Calculated properties

formula  method  remark  migration barrier of the Ti vacancy [eV]
Ti self-diffusion in bulk hcp Ti  RPBE  the same calculation in r2SCAN missed its lab check; not relaxed in its magnetic state  0.62